First-principles data

| Crystal | Case | Theory | Remark | Adsorption energy per HCl relative to the bare film (negative if favorable) [eV] |
|---|---|---|---|---|
| free-standing (010) slab of polar orthorhombic (Pca21) Hf₀.₅Zr₀.₅O₂ with 6 cation layers | polar axis along c, alternating Hf and Zr planes, 1 HCl adsorbed per 27 Å² surface cell on each side | HSE06 on r²SCAN+rVV10 geometries | not checked against measurements; the bare film is only metastable | -1.886 |